{"formula": "lanthanum silver silicide La3Ag4Si4", "sg": "Immm", "xc": "r²SCAN", "La 5d PDOS per atom integrated over occupied states": 2.2, "centre of gravity of the occupied La 5d states with respect to the Fermi energy [eV]": -2.19, "La 4f PDOS per atom integrated over occupied states": 0.2, "centre of gravity of the occupied La 4f states with respect to the Fermi energy [eV]": -1.70, "Ag 4d PDOS per atom integrated over occupied states": 9.7, "centre of gravity of the occupied Ag 4d states with respect to the Fermi energy [eV]": -5.34}